Compound, Symmetry, Method, Remark, Result
ZrMgSb, "P4/nmm, #129", DFT-PBEsol, -, ρ(300 K) 11.7 μΩ·cm
NiTiSi₂, "P4/nmm, #129", DFT-PBEsol, -, elastic stiffness constant C33 218.9 GPa; elastic stiffness constant C44 123.7 GPa; Poisson's ratio (Voigt–Reuss–Hill average) 0.226; isotropic aggregate VP 7.373 km s⁻¹; S-wave velocity of the polycrystalline material 4.388 km s⁻¹; Debye temperature ΘD from the average sound velocity 615.0 K
Al₅Ru, "P-3m1, #164", PET-OMat-S (machine-learned potential), -, E_f -0.15 eV per atom
IrCs₄O₄, "C2/m, #12", optB86b-vdW, doubtful: it includes the strain energy of another functional's geometry, E_f -1.37 eV per atom